{"formula": "rubidium hexafluorophosphate (RbPF6)", "sg": "R-3", "case": "gap: HSE06", "xc": "the Bethe-Salpeter equation (on r²SCAN's bands, from HSE06's gap)", "E_opt (lowest bright exciton, band gap from HSE06) [eV]": 8.56}